Simulation summary

| Compound | Space group | Functional | 4d orbital population per Nb atom (occupied states) | Barycentre of the filled part of the Nb 4d band referenced to the Fermi energy [eV] | 3d orbital population per Co atom (occupied states) | Barycentre of the filled part of the Co 3d band referenced to the Fermi energy [eV] | 2p orbital population per B atom (occupied states) | Barycentre of the filled part of the B 2p band referenced to the Fermi energy [eV] |
|---|---|---|---|---|---|---|---|---|
| NbCoB$_3$ | Cmcm, No. 63 | r²SCAN | 4.1 | -4.67 | 7.8 | -2.39 | 2.5 | -5.84 |